Simulation summary

low-density amorphous InGaZnO₄ (4.75 g/cm³), O atom (bonded to 4 In; 2.72 Å from the defect) at an O vacancy holding one H (charge -1; as H on metal; the missing O was bonded to 3 In; nearest metals In at 2.0 Å, In at 2.6 Å, In at 2.9 Å, Zn at 3.1 Å and In at 3.6 Å); LAK on r2SCAN geometries (remark: such values missed their lab check; a learned potential made the glass; metals trap two of the electrons, and in HSE06 such forms are almost never as stable as charge +1); C_Q(¹⁷O): -2.29 MHz